| compound | space group | case | functional | 50% thermal conductivity accumulation frequency [cm^-1] | 90% thermal conductivity accumulation frequency [cm^-1] |
|---|---|---|---|---|---|
| trigonal ZnCoTeO₆ | P-31c | at 300 kelvin | r2SCAN+U | 70 | 208 |